- TiCu2 (P63/mmc), (10-10) surface, 12.5 Å film: HSE12 calculated band-gap energy 0.0 eV
- (110)-oriented tetragonal Ag3Y2Ba surface (P4/mmm), d_slab = 5.2 Å: HSE06 calculated band-gap energy 0.0 eV
- orthorhombic MgGeSbAs (I212121): HSE06 calculated band-gap energy 1.0 eV
- Cr2NbMoN4 (P3m1), (11-20) surface, 7.0 Å film: HSE06 calculated band-gap energy 0.0 eV
- SrGa2Si2 (P-3m1), (11-20) surface, 8.4 Å film: HSE06 calculated band-gap energy 0.4 eV
- (010)-oriented orthorhombic Ga2CaSr surface (Amm2), d_slab = 8.2 Å: HSE06 calculated band-gap energy 0.0 eV
- cubic AlCuPtMn (F-43m): HSE06 calculated band-gap energy 0.0 eV
- monoclinic Al4GaInSb6 (Cm): M06 calculated band-gap energy 1.6 eV